compound & space group & theory & static dielectric constant \\
\hline
monoclinic LaAu$_{2}$(SO$_{4}$)$_{4}$ & #12 & r2SCAN and HSE06 & 7.2 \\
monoclinic Bi$_{3}$FeO$_{7}$ & #4 & r2SCAN+U and PBEsol+U & 30.9 \\